First-principles data

Task: estimate the RPBE//r²SCAN+rVV10 result for the reaction Cu* + Br* + 2 CO(g) → Cu vacancy + CuBr(CO)2(g) at a top Cu atom (originally bonded to 3 Br) on CuBr surface with (110) orientation (surface area of 1.78 nm² per cell) (remark: not checked against measurements; the whole slab distorted, so it may not be the real surface).
Answer: overall reaction energy per atom removed -0.60 eV

Q: What does rev-vdW-DF2//r²SCAN+rVV10 give for the etch reaction LaCl3(s) + 2 NH3(g) → LaCl(NH2)2(g) + 2 HCl(g) of LaCl3 (bulk) (P63/m) (remark: only r2SCAN+rVV10 has a lab check's verdict)?
A: The overall reaction energy per atom removed is 5.93 eV.

Task: estimate the ωB97M-V//r²SCAN+rVV10 result for the reaction Ga* + 3 F* + 3 SiBr4(g) → Ga vacancy + GaBr3(g) + 3 SiFBr3(g) at a top Ga atom (originally bonded to 6 F) on sixfold-coordinated site on GaF3(01-12) (surface area of 2.01 nm² per cell) (remark: r2SCAN+rVV10 missed its lab check on which materials etch).
Answer: overall reaction energy per atom removed 1.19 eV

Task: estimate the RPBE//r²SCAN+rVV10 result for the reaction Mn* + 2 Cl* + HI(g) → Mn vacancy + MnClI(g) + HCl(g) at a top Mn atom (originally bonded to 5 Cl) on MnCl2 surface with (10-14) orientation (surface area of 1.58 nm² per cell) (remark: r2SCAN+rVV10 missed its lab check on which materials etch).
Answer: overall reaction energy per atom removed 0.96 eV

Q: What does HSE06-D3(BJ)//r²SCAN+rVV10 give for the reaction In* + 3 F* + 3 HI(g) → In vacancy + InI3(g) + 3 HF(g) at a top In atom (originally bonded to 3 O and 3 F) on fluorinated bixbyite In2O3(111) with 3.4 F/nm² (surface area of 1.78 nm² per cell) (remark: r2SCAN+rVV10 missed its lab check on which materials etch)?
A: The overall reaction energy per atom removed is 2.90 eV.

Task: estimate the HSE06-D3(BJ)//r²SCAN+rVV10 result for the reaction La* + 3 HCl(g) + 2 NH3(g) → La vacancy holding 3 H + LaCl3(NH3)2(g) at a top La atom (originally bonded to 6 O) on clean h-La2O3(0001) (surface area of 1.20 nm² per cell) (remark: not checked against measurements).
Answer: overall reaction energy per atom removed -3.27 eV

Q: What does rev-vdW-DF2//r²SCAN+rVV10 give for the etch reaction SnF4(s) + 4 H2O(g) → Sn(OH)4(g) + 4 HF(g) of SnF4 (bulk) (I4/mmm) (remark: only r2SCAN+rVV10 has a lab check's verdict)?
A: The overall reaction energy per atom removed is 2.50 eV.

Task: estimate the HSE06-D3(BJ)//r²SCAN+rVV10 result for the reaction Li* + F* + 2 CH3CN(g) → Li vacancy + LiF(CH3CN)2(g) at a top Li atom (originally bonded to 5 F) on LiF(100) (1.18 nm² cell) (remark: not checked against measurements).
Answer: overall reaction energy per atom removed 2.72 eV

Q: What does r²SCAN+rVV10 give for the reaction Cd* + 2 F* + H(Me2amd)(g) → Cd vacancy + CdF(Me2amd)(g) + HF(g) (Me2amd = N,N'-dimethylacetamidinate) at a top Cd atom (originally bonded to 7 F) on CdF2 surface with (111) orientation (surface area of 1.50 nm² per cell) (remark: this method missed its lab check on which materials etch)?
A: The overall reaction energy per atom removed is 4.64 eV.

Q: What does rev-vdW-DF2//r²SCAN+rVV10 give for the reaction Al* + 3 F* + 2 CH3COOH(g) → Al vacancy + AlF(CH3COO)2(g) + 2 HF(g) at a top Al atom (originally bonded to 3 F and 3 O) on fluorinated α-Al2O3(0001), θ(F) = 10.2 nm⁻² (rebuilt surface, 1.37 nm² simulation cell) (remark: r2SCAN+rVV10 missed its lab check on which materials etch; the surface has many rebuilt forms, and lower ones may exist)?
A: The overall reaction energy per atom removed is 3.78 eV.

Q: What does r²SCAN+rVV10 give for the reaction Zn* + 2 F* + HCOOH(g) → ZnF(HCOO)(g) + HF(g) at the added Zn atom (originally bonded to 5 F) on ZnF2(110) with one added ZnF2 unit (1.65 nm² cell) (remark: this method missed its lab check on which materials etch)?
A: The overall reaction energy per atom removed is 2.39 eV.

Q: What does rev-vdW-DF2//r²SCAN+rVV10 give for the reaction Hf* + 4 F* + 2 Sn(acac)2(g) → Hf vacancy + HfF2(acac)2(g) + 2 SnF(acac)(g) at a top Hf atom (originally bonded to 6 F; already out on the surface, 6.3 Å from its lattice site) on fluorinated monoclinic HfO2(-111), with 18.3 F per nm² (in a rebuilt form of the surface, 1.31 nm² cell) (remark: r2SCAN+rVV10 missed its lab check on which materials etch; the surface has many rebuilt forms, and lower ones may exist; the surface is metastable, as it has a lower form)?
A: The overall reaction energy per atom removed is 1.14 eV.